Computed values

compound & case & functional & remark & result \\
\hline
an O vacancy with 2 N in place of 2 O beside it near the interface of amorphous HfO2 on amorphous SiO2 & 1.2 Å into the amorphous HfO2 from interface 1 & HSE06 hybrid DFT & one site in one model; involves a charge at which two N have bonded as N2 or its anion & net spin polarization N↑ − N↓ in charge state +4 0.00 μ_B \\
In vacancy near the Al2O3/As-terminated In0.5Ga0.5As(001) interface & distance 2.3 Å into In0.5Ga0.5As from interface 2, As-terminated (001) lower face of In0.5Ga0.5As meeting Al2O3, site coordinated by 4 As & HSE06 hybrid DFT & one site in one model & net spin polarization N↑ − N↓ in charge state -2 1 μ_B; shortest As–As internuclear distance across the vacancy with defect charge q = -2 3.33 Å; Hirshfeld spin moment of the As atom carrying the most spin, charge state -2 0.75 μ_B \\
O-vacancy center plus extra N in the near-interface region of the Si4O5N2/Si(001) structure & 0.3 Å deep in a-Si4O5N2, measured from interface 1 & HSE06 hybrid DFT & one site in one model & net spin polarization N↑ − N↓ in charge state +1 0.00 μ_B; minimum bond length at the N atom (N–Si bond), charge state +1 1.744 Å; intrinsic atomic orbital charge, N atom, q = +1 -1.03 e \\
H interstitial close to the Si(111)/Si3N4 interface & amorphous Si3N4 layer, 1.3 Å away from interface 2, bonded to 1 nitrogen atom(s) when the charge is +1 and 1 when it is -1 & HSE06 hybrid DFT & one site in one model; its rebonding leaves an atom further out short of a bond; the H stays a proton, with its electrons on the stack's own atoms & net spin polarization N↑ − N↓ in charge state -1 0.00 μ_B; minimum bond length at the H atom (H–N bond), charge state -1 1.011 Å; intrinsic atomic orbital charge, H atom, q = -1 0.32 e \\
an O vacancy with added 2 H near the interface of orthorhombic Hf0.5Zr0.5O2(100) on amorphous SiO2 & 5.9 Å into the orthorhombic Hf0.5Zr0.5O2 from interface 1 & HSE06 hybrid DFT & one site in one model & net spin polarization N↑ − N↓ in charge state 0 0.00 μ_B \\
V_O near the SiO2/GaN(1-100) interface & z = 0.7 Å into a-SiO2 (z = 0 at interface 1), bonding neighbors: 1 Ga, 1 Si & HSE06 hybrid DFT & one site in one model & net spin polarization N↑ − N↓ in charge state 0 0.00 μ_B; minimum cross-vacancy Si-Ga distance, q = 0 2.40 Å \\
N replacing O near the interface of an amorphous SiO2 layer on amorphous InGaZnO4 & mixed Ga/In/Zn coordination (1/1/2), 3.0 Å inside a-InGaZnO4 from interface 1 & HSE06 hybrid DFT & one site in one model & net spin polarization N↑ − N↓ in charge state 0 1 μ_B; minimum bond length at the N atom (N–Ga bond), charge state 0 1.909 Å; intrinsic atomic orbital charge, N atom, q = 0 -0.84 e; Hirshfeld spin moment of the N atom carrying the most spin, charge state 0 0.79 μ_B \\
silicon monovacancy near the interface of HfSiO4 with the (001) face of silicon & 1.8 Å into the silicon beneath its HfSiO4-covered top (001) surface (interface 1), position bonded to 4 Si & HSE06 hybrid DFT & one site in one model; the defect moves or rebonds away from this site & net spin polarization N↑ − N↓ in charge state -2 0.00 μ_B; shortest Si–Si internuclear distance across the vacancy with defect charge q = -2 2.39 Å \\